DFT results

crystal, symmetry, case, method, remark, CBM depth below vacuum [eV], experimental value
Fr5HF4, I4/m, "(001) slab, 12.3 Å slab", r2SCAN meta-GGA, -, 0.36, -
YNbIr2Sb2, Pmn2_1, "(100) slab, 8.9 Å slab", r2SCAN meta-GGA, -, 3.96, -
MgZn2F6, P-31m, "(10-10) slab, 17.7 Å slab", vdW-DF3-opt2, -, 3.77, -
KIn2ClBr2, I4/mmm, "(110) slab, 12.9 Å slab", r2SCAN meta-GGA, -, 2.33, -
Mg2Cd3Se2Te3, I-4m2, "(100) surface, 6.7 Å film", HSE06 hybrid DFT, -, 3.60, -
Na2LiCoH6, Fm-3m, "(110) slab, 4.9 Å slab", SOGGA, -, 1.97, -
calcium diiodide, -, isolated sheet, HISS, -, 2.28, -
RbSb2Se4, P-1, "(110) slab, 10.6 Å slab", PBEsol+D3, -, 3.15, -
cotunnite HfO2, Pnma, "(010) surface, 6.6 Å film", HISS+SOC, -, 2.29, HfO2 (phase not stated): electron affinity = 2.5 eV
LaCuO3, P2_1/c, "(001) slab, 12.5 Å slab", r2SCAN meta-GGA, -, 3.73, -
MgCd4S2Te3, R3m, "(11-20) surface, 4.4 Å film", r2SCAN meta-GGA, -, 3.33, -
LiAuS2, C2/m, "(100) slab, 13.4 Å slab", r2SCAN meta-GGA, -, 5.53, -
Ca2SF2, P-3m1, "(11-20) slab, 9.7 Å slab", SG4, -, 1.35, -
caesium bromide, P6_3/mmc, "(11-20) slab, 12.4 Å slab", DFT (PBEsol), -, 1.37, -
Ca2PtO4, Pbam, "(100) slab, 11.4 Å slab", HSE06 hybrid DFT, -, 3.57, -
PbSn2S2Se, Cmc2_1, "(001) slab, 8.8 Å slab", HSE06 hybrid DFT, -, 3.47, -
InAl2P2As, P63mc, "(10-10) surface, 6.9 Å film", PBEsol+D3, -, 3.96, -
ScBiO4, P2/c, "(001) surface, 10.6 Å film", DFT (PBEsol), -, 6.39, -
SC16 gallium monoarsenide, Pa-3, "(001) slab, 3.5 Å slab", DFT (PBEsol), -, 3.89, GaAs (F-43m): electron affinity = 4.07 eV (300 K)
sodium carbodiimide, C2/m, "(010) slab, 19.8 Å slab", DFT (PBEsol), -, 1.43, -
Hg3S2Se, P3m1, "(11-20) slab, 8.4 Å slab", HSE06 hybrid DFT, "doubtful: the cells may differ in a second way, such as a distortion that only some of them made, so their differences needn't come from the stated change", 4.54, -
SrGaAlSe4, P4/nbm, "(100) surface, 15.3 Å film", DFT (PBEsol), -, 4.13, -
Cs2NaTiCl6, Fm-3m, "(110) slab, 14.6 Å slab", r2SCAN meta-GGA, -, 4.28, -
Ag2GeSSe2, Cmc2_1, "(100) slab, 6.1 Å slab", DFT-LDA, -, 4.68, -
Ag2CdI4, I-42m, "(101) surface, 22.7 Å film", HISS, -, 3.60, -
SnGeBi4Te8, Cm, "sheet, 1 layer", DFT-LDA, doubtful, 5.17, -
Sr2SiO4, Fddd, "(010) surface, 5.1 Å film", vdW-DF-cx, -, 1.97, -
Na4InBr5, -, "(100) thin film, ~14 Å thick ({310} of the parent cubic lattice), outermost Na replaced by K", optB88-vdW, -, 1.71, -
Pb3Se2Te, P2/m, "(110) slab, 11.4 Å slab", mBEEF, -, 4.21, -
Cs2AgCuBr6, I4/mmm, "(100) slab, 7.4 Å slab", DFT (PBEsol), -, 5.55, -
tetragonal zircon bismuth vanadium tetraoxide, I4_1/amd, "(100) slab, 11.0 Å slab", rev-vdW-DF2, -, 5.04, -
Cs2SiH6, Fm-3m, "(110) surface, 8.9 Å film", DFT (PBEsol), -, 2.06, -